Simulation summary

- gaseous SnCl4(PMe3), name: tetrachloro(trimethylphosphine)tin: binary-encounter-Bethe (BEB) theory on Hartree-Fock orbitals with an ωB97M-V threshold (remark: not checked against measurements) electron-impact ionization rate coefficient (Maxwellian electrons, kT = 2 eV) 4.7e-16 m³/s, electron-impact ionization rate coefficient (Maxwellian electrons, kT = 3 eV) 4.5e-15 m³/s, electron-impact ionization rate coefficient (Maxwellian electrons, kT = 5 eV) 3.3e-14 m³/s, electron-impact ionization rate coefficient (Maxwellian electrons, kT = 10 eV) 1.8e-13 m³/s
- gas-phase dissociative electron attachment e⁻ + SiMe(OMe)2 → SiMe(OMe)⁻ + OCH3: B2GP-PLYP-D3(BJ)//ωB97X-D3(BJ) (remark: not checked against measurements) thermochemical threshold energy at 0 K 3.31 eV
- ZrO2 in the polar orthorhombic Pca2_1 structure with Ca replacing 3.12% of the cations and O vacancies on 1.56% (compensating) and 1.56% (uncompensated) of the O sites, stress-free, single Zr31CaO62 special quasirandom structure, lowest-barrier path found without constraints for polarization reversal in 32 formula units: GGA-PBEsol (remark: not checked against measurements; a path that begins at a vacancy wasn't tried) switching barrier 29.8 meV per formula unit
- amorphous In-Ga-Zn-O (In:Ga:Zn = 1:3:2), O atom (bonded to 1 In and 2 Zn; 3.81 Å from the defect) at an O vacancy holding one H (charge +1; as H on metal; the missing O was bonded to 2 Ga and 1 Zn; nearest metals Ga at 1.9 Å, Zn at 1.9 Å, Ga at 2.4 Å, Ga at 3.7 Å and Zn at 3.9 Å): LAK on r²SCAN geometries (remark: such values missed their lab check; a learned potential made the glass) quadrupole coupling C_Q of ¹⁷O 3.86 MHz
- naldrettite (Pd2Sb), r2SCAN cell and atomic positions, with b > c > a: LAK ballistic conductance per area (across the (001) plane) 0.253 ×10¹⁵ S/m², ballistic conductance per area (across the (100) plane) 0.282 ×10¹⁵ S/m², ballistic conductance per area (across the (010) plane) 0.256 ×10¹⁵ S/m², ballistic conductance per area (across the (110) plane) 0.282 ×10¹⁵ S/m², ballistic conductance per area (across the (101) plane) 0.275 ×10¹⁵ S/m², ballistic conductance per area (across the (011) plane) 0.256 ×10¹⁵ S/m²
- gaseous ReF4⁺, triplet, cation of: rhenium tetrafluoride: ωB97X-D3(BJ) Hirshfeld charge on the Re atom 1.22 e, Hirshfeld charge on each F atom -0.06 e, Hirshfeld spin population on the Re atom 1.45, Hirshfeld spin population on each F atom 0.14
- tetragonal (P42/nmc) Hf0.5Zr0.5O2:Al with Al at a cation-site fraction of 12.5% and compensating V_O at an O-site fraction of 3.12%, cell and ions relaxed to zero stress, single Hf14Zr14Al4O62 SQS cell: HSE06 on r²SCAN+rVV10 geometries (remark: the same calculation in r2SCAN+rVV10 missed its lab check; the polar phase is strongly distorted; a more distorted form of the stress-free polar phase is lower; the tetragonal cell is distorted, and is tetragonal only on average) energy relative to the polar Pca21 phase -57.8 meV per formula unit
- Al3Zr [I4/mmm, No. 139], randomly distributed Zr vacancies, tetragonal D0_23, overall defect site fraction 12.0/100, or 48% on the zirconium sublattice: GGA-PBEsol (remark: a cell changed shape, which a film might not allow) root-mean-square displacement of the atoms from their lattice sites 0.14 Å, largest principal strain against the perfect crystal at equal volume (in any cell, uncertain by up to 2 points) 5.3 %
- hydroxyl-terminated MgO(111) slab (13.1 bridging OH/nm²) that has adsorbed 6.6 HF/nm², simulation cell with a 0.92 nm² cross-section parallel to the surface: RPBE//r²SCAN+rVV10 (remark: a rebuilt layer, which a real surface needn't reach) shift of the vacuum level from the unmodified surface (against the potential deep in the slab) 2.01 eV
- Ta3N5 [Cmcm], Br on N's site, on the 8f site with 3 Ta neighbours at a mean 2.01 Å: DD-RSH-CAM + a hydrogenic model with r²SCAN's band mass transition level above valence band (+2/+1) 2.29 eV, transition level below conduction band (+2/+1) 0.01 eV, transition level above valence band (+1/0) 2.30 eV, transition level below conduction band (+1/0) 0.00 eV
- tetragonal (P42/nmc) HfO2 with Ti on 9.38% of the cation sites, stress-free, one quasi-random Hf29Ti3O64 cell: r²SCAN (remark: the same calculation in r2SCAN+rVV10 missed its lab check; the tetragonal cell is distorted, and is tetragonal only on average; the cell is held, and may deform if free; linear only in small fields) mean static permittivity (at fixed strain) 53.1, lowest principal static permittivity (at fixed strain) 18.1, middle principal static permittivity (at fixed strain) 52.3, highest principal static permittivity (at fixed strain) 88.9
- low-density a-InGaZnO4 (ρ = 4.75 g/cm³), In atom (bonded to 5 O at 2.03 to 2.32 Å), pristine, quenched model 4: LAK on r²SCAN geometries (remark: such values missed their lab check, which had only other elements; a learned potential made the glass) quadrupole coupling C_Q of ¹¹⁵In 281 MHz
- hydroxylated bixbyite In2O3(111), with 3.4 bridging OH per nm², C atom (in C9H24HfN3; bonded to 3 H and N; C-N 1.45 Å) of the adsorbed product of the step O-H* + Hf(NEtMe)4 → O-Hf(NEtMe)3* + HNEtMe, coverage 0.56 per nm²: r²SCAN ΔSCF on r²SCAN+rVV10 geometries (remark: its lab check passed, but had no case like this; the product may have lower forms) core-level C 1s binding energy (from the vacuum level of the adsorbate-free surface, calibrated to one measured line) 289.51 eV
- missing oxygen atom in amorphous Ga-Zn oxide with an Ga-to-Zn atomic ratio of 2:1, model 5 (168 atoms/cell): r²SCAN + transition-state theory (remark: a learned potential made the glass; not checked against measurements; a lower path may be missing) log10 of the defect's diffusivity in cm²/s (charge +2, at 100 °C) -20.8, log10 of the defect's diffusivity in cm²/s (charge +2, at 200 °C) -17.0, log10 of the defect's diffusivity in cm²/s (charge +2, at 300 °C) -14.6, log10 of the defect's diffusivity in cm²/s (charge +2, at 400 °C) -12.9
- NiSi [Pnma], free-standing 1.79 nm thick (100) film, 28 atomic layers, both faces Si-terminated and cut 0.87 Å above the next Ni layer: PBEsol on rescaled r²SCAN geometries (remark: not checked against measurements) excess energy over the bulk crystal (0 K) 0.202 eV/atom, excess energy per nominal surface area (0 K) 2.45 J/m²
- molecular O2 interstitial defect in amorphous InGaO (In/Ga = 1/1), at a void-edge site hosting molecular O2 (S = 1) at q = 0, neither O coordinated to a metal: DD-PBE0 (remark: a learned potential made the glass; not checked against measurements, and a related check on crystals missed; one site in one model) effective correlation energy U -0.17 eV
- the aqueous cleavage of the Ge-O bond of Ge(OH)3-OGeH3 (a cluster model of GeO2) by acid hydrolysis with H3O⁺, 3 further explicit waters, etchant at 1 mol/L, associative path: ωB97M-V/C-PCM//B3LYP-D4 (remark: this method missed its lab check; the change with temperature is unreliable; probably too high, as the hydronium must stay beside the bond) log10 of the Eyring rate per bond in s⁻¹ (80 °C, 1 mol/L of etchant) 0.5, log10 of the Eyring rate per bond in s⁻¹ (160 °C, 1 mol/L of etchant) 0.6
- In-Zn-O in the amorphous phase (In:Zn at. ratio 1:5), O atom (bonded to 4 Zn at 1.91 to 2.06 Å), pristine, quenched model 2: r²SCAN with semicore states (remark: such values missed their lab check; a learned potential made the glass) quadrupole coupling C_Q of ¹⁷O -2.00 MHz
- the gas-phase dissociative ionization e⁻ + GaH3(NMe3) → GaH2(NMe3)⁺ + H + 2 e⁻: CCSD(T)//ωB97X-D3(BJ) (remark: not checked against measurements) thermochemical threshold energy at 0 K 8.89 eV
- gas-phase dissociation SiCl2(NHMe2) → SiCl2 + HNMe2: r²SCAN-D4//ωB97X-D3(BJ) (remark: not checked against measurements) bond dissociation energy at 0 K 1.23 eV
- gaseous TaCl4(NHMe)⁻, doublet, anion of: tetrachloro(methylamido)tantalum: ωB97X-D3(BJ) Hirshfeld charge on the Ta atom 0.44 e, least positive Hirshfeld charge on one Cl atom -0.35 e, most positive Hirshfeld charge on one Cl atom -0.28 e, Hirshfeld charge on the methylamido ligand -0.21 e, Hirshfeld spin population on the Ta atom 0.79, lowest Hirshfeld spin population on one Cl atom 0.01
- Ga-Zn-O in the amorphous phase (Ga:Zn at. ratio 1:1), O atom (neighbours Ga at 1.90 Å (which has 4 O), Zn at 1.96 Å (3 O), Zn at 1.99 Å (3 O), Zn at 2.00 Å (4 O); 2.55 Å from the defect) at an O vacancy (charge +1; the missing O was bonded to 1 Ga and 3 Zn; nearest metals Zn at 1.9 Å, Zn at 1.9 Å, Ga at 2.0 Å, Zn at 2.1 Å and Zn at 3.7 Å): HSE06 on r²SCAN geometries (remark: not checked against measurements; a learned potential made the glass; this form is never the stable one in HSE06) isotropic ¹⁷O hyperfine coupling -63.7 MHz, principal ¹⁷O hyperfine value (smallest in size) -53.2 MHz, principal ¹⁷O hyperfine value (middle in size) -53.6 MHz, principal ¹⁷O hyperfine value (largest in size) -84.1 MHz
- 4H-SiC(0001) with a monolayer of H (one on each outermost Si atom), etch step (*C)3SiH + F(g) → (*C)3Si• + HF(g) (F• taking H), computational cell spanning 0.98 nm² in the surface plane: r²SCAN+rVV10 (remark: this method missed its lab check on barriers; a lower path may exist; no saddle was found; on the hexagonally stacked one of this polytype's two terraces; semilocal DFT tends to lower or remove radicals' barriers) activation barrier (from the start of the path) 0.00 eV, overall barrier (largest rise from any state to a later one, desorption included) 0.21 eV
- gas-phase dissociative ionization e⁻ + InMe2(CF3) → InMe2⁺ + CF3 + 2 e⁻: r²SCAN-D4//ωB97X-D3(BJ) (remark: not checked against measurements) thermochemical threshold energy at 0 K 8.43 eV